First-principles data

SSbSc2 (space group #59); HSE06; heat of formation -1.51 eV per atom